Computed values

Task: estimate the PET-OMAD-S (machine-learned potential) result for Li2AgCd in F-43m.
Answer: formation energy -0.2 eV per atom

Q: What does DFT-PBEsol give for gamma-Ge3N4 in Fd-3m?
A: The formation energy is -0.1 eV per atom.
Experiment gives Ge3N4 (phase not stated) a formation enthalpy of -68.2 kJ/mol (298 K).

Task: estimate the SevenNet-l3i5 (machine-learned potential) result for La3Pt2 in R-3.
Answer: formation energy -1.0 eV per atom

Q: What does DFT-r2SCAN give for La₃YN₄ in #221?
A: The formation energy is -1.6 eV per atom.

Task: estimate the DFT (LDA) result for an ultrathin sheet of CrSBr in #59 (1-layer).
Answer: formation energy -0.9 eV per atom

Task: estimate the PET-OMat-S (machine-learned potential) result for Sc2InAl3N6 in P31m.
Answer: formation energy -1.2 eV per atom

Q: What does MACE-MPA-0 (machine-learned potential) give for RuNiSi₄ in #123 (remark: doubtful: it relaxed to a cell whose proportions differ from the given one's by over 8%)?
A: The formation energy is -0.4 eV per atom.

Q: What does vdW-DF give for Mg4ZnCdO6 in Pm?
A: The formation energy is -2.4 eV per atom.

Q: What does SCAN give for Al₃BN₄ in #187 (remark: doubtful: it includes the strain energy of another functional's geometry)?
A: The formation energy is -0.8 eV per atom.

Task: estimate the DFT-PBEsol result for ordered Mg₀.₄Zn₀.₆Te in #44.
Answer: formation energy -0.6 eV per atom

Task: estimate the RPBE result for Ni₃SnPbS₂ in #166.
Answer: formation energy -0.3 eV per atom

Task: estimate the DFT-PBE result for WAlAs in #107 (remark: doubtful: it includes the strain energy of another functional's geometry).
Answer: formation energy -0.1 eV per atom